DFT results

[rev-vdW-DF2] adsorbed Si2 on the Si-terminated (011) facet of IrSi (axes chosen so that b < a < c): net Bader charge on the adsorbate = 1.25 e, work function change on adsorption (one adsorbate per 1.57 nm²) = -0.13 eV, highest harmonic wavenumber of the adsorbate = 368 cm-1